Q: What does DFT (r2SCAN) give for ordered SrSi1.5Ge0.5 in Pmm2, #25?
A: The atomic volume is 24.2 Å^3/atom.

Task: estimate the r2SCAN+rVV10 result for Hg2SeTe in R3m.
Answer: atomic volume 31.8 Å^3/atom

Task: estimate the DFT (PBEsol) result for Sc6Ga2N in Fm-3m, #225 (-0.5% biaxial strain in the (001) plane).
Answer: atomic volume 18.1 Å^3/atom

Q: What does DFT (LDA) give for Ba2Nb2O7 in C2/m (at 16 GPa)?
A: The atomic volume is 12.5 Å^3/atom.

Q: What does hybrid DFT (HSE06) give for ZrCoNiZn in F-43m, #216 (-0.5% uniaxial strain along [111])?
A: The atomic volume is 13.6 Å^3/atom.

Task: estimate the r2SCAN+rVV10 result for GeSbTe3 in P21/m, #11.
Answer: atomic volume 30.3 Å^3/atom

Q: What does hybrid DFT (HSE06) give for Ti4RuIrSi4 in C2/m, #12?
A: The atomic volume is 14.5 Å^3/atom.

Q: What does HSE06+D3 give for H3SBr in R3m, #160?
A: The atomic volume is 15.8 Å^3/atom.

Task: estimate the PET-OMat-S (machine-learned potential) result for RbLiI2 in Immm.
Answer: atomic volume 41.3 Å^3/atom

Q: What does SCAN give for LiAu in P4/mmm (3 + 3 superlattice)?
A: The atomic volume is 16.7 Å^3/atom.

Q: What does SevenNet-0 (machine-learned potential) give for SnPb4S2Te3 in Cm, #8?
A: The atomic volume is 31.6 Å^3/atom.

Q: What does r2SCAN+rVV10 give for Ca2Ga2Al2Se3S5 in P1?
A: The atomic volume is 23.7 Å^3/atom.